First-principles data

two-atom system of uncharged V and Pd in free space, lowest electronic state found, relative to the separated-atom limit by scalar-relativistic MP2 (remark: not checked against measurements) => interaction energy at a separation of 0.3 Å 7056.7 eV, interaction energy at a separation of 0.35 Å 4731.2 eV, interaction energy at a separation of 0.4 Å 3305.0 eV, interaction energy at a separation of 0.45 Å 2376.1 eV, interaction energy at a separation of 0.5 Å 1752.4 eV, interaction energy at a separation of 0.6 Å 988.6 eV
an isolated pair of neutral Ne and Au atoms, lowest electronic state found, relative to the separate atoms by scalar-relativistic MP2 (remark: not checked against measurements) => interaction energy at a separation of 0.7 Å 385.4 eV, interaction energy at a separation of 0.8 Å 234.8 eV, interaction energy at a separation of 0.9 Å 146.8 eV, interaction energy at a separation of 1 Å 92.99 eV, interaction energy at a separation of 1.1 Å 59.47 eV, interaction energy at a separation of 1.2 Å 37.55 eV
an isolated pair of neutral Sc and Tl atoms, lowest electronic state found, relative to the separate atoms by scalar-relativistic LDA (remark: not checked against measurements; lacks spin-orbit coupling, which matters here) => interaction energy at a separation of 1 Å 178.1 eV, interaction energy at a separation of 1.1 Å 117.4 eV, interaction energy at a separation of 1.2 Å 78.64 eV, interaction energy at a separation of 1.3 Å 53.13 eV, interaction energy at a separation of 1.4 Å 35.94 eV, interaction energy at a separation of 1.5 Å 24.29 eV
two-atom system of uncharged N and W in free space, lowest electronic state found, relative to the separated-atom limit by scalar-relativistic ωB97M-V (remark: not checked against measurements; lacks spin-orbit coupling, which matters here) => interaction energy at a separation of 0.8 Å 134.0 eV, interaction energy at a separation of 0.9 Å 74.23 eV, interaction energy at a separation of 1 Å 40.01 eV, interaction energy at a separation of 1.1 Å 19.99 eV, interaction energy at a separation of 1.2 Å 8.052 eV, interaction energy at a separation of 1.3 Å 0.972 eV
two-atom system of uncharged Zn and Se in free space, lowest electronic state found, relative to the separated-atom limit by scalar-relativistic ωB97M-V (remark: not checked against measurements) => interaction energy at a separation of 0.6 Å 900.2 eV, interaction energy at a separation of 0.7 Å 528.6 eV, interaction energy at a separation of 0.8 Å 298.1 eV, interaction energy at a separation of 0.9 Å 171.9 eV, interaction energy at a separation of 1 Å 103.0 eV, interaction energy at a separation of 1.1 Å 63.57 eV
an isolated pair of neutral S and Ga atoms, lowest electronic state found, relative to the separate atoms by scalar-relativistic MP2 (remark: not checked against measurements) => interaction energy at a separation of 1.1 Å 45.20 eV, interaction energy at a separation of 1.2 Å 28.34 eV, interaction energy at a separation of 1.3 Å 16.81 eV, interaction energy at a separation of 1.4 Å 8.991 eV, interaction energy at a separation of 1.5 Å 3.799 eV, interaction energy at a separation of 1.6 Å 0.454 eV
two-atom system of uncharged K and Ca in free space, lowest electronic state found, relative to the separated-atom limit by scalar-relativistic CCSD(T) (remark: not checked against measurements) => interaction energy at a separation of 0.2 Å 7444.8 eV, interaction energy at a separation of 0.25 Å 4806.1 eV, interaction energy at a separation of 0.3 Å 3194.7 eV, interaction energy at a separation of 0.35 Å 2190.7 eV, interaction energy at a separation of 0.4 Å 1561.3 eV, interaction energy at a separation of 0.45 Å 1148.7 eV
two-atom system of uncharged He and Te in free space, lowest electronic state found, relative to the separated-atom limit by scalar-relativistic MP2 (remark: not checked against measurements) => interaction energy at a separation of 2.4 Å 0.341 eV, interaction energy at a separation of 2.6 Å 0.175 eV, interaction energy at a separation of 2.8 Å 0.085 eV, interaction energy at a separation of 3 Å 0.039 eV